With HSE, we obtain for V_O near the a-HfO2/a-InGa3Zn2O8 interface (distance to interface 1 = 1.0 Å, in a-HfO2, Hf coordination number 3) (remark: one site in one model; one charge is only metastable; this method missed its lab check) a (+1/0) charge transition level above the a-InGa3Zn2O8 VBM of 3.94 eV, an EC − Et (+1/0, a-InGa3Zn2O8) of -1.08 eV, a (+1/0) charge transition level above the a-HfO2 VBM of 3.39 eV and an EC − Et (+1/0, a-HfO2) of 2.17 eV. Calculations on O_i near the a-Al2O3/a-InGa3Zn2O8 interface (on the a-Al2O3 side, 2.9 Å from interface 2, bonds: 2 O at charge +2, 3 Al at charge -2) with HISS (remark: one site in one model; a metastable level in HSE06; the glass itself may hold the carrier; the same calculation in HSE06 missed its lab check) yield a (0/-1) charge transition level above the a-InGa3Zn2O8 VBM of 2.99 eV.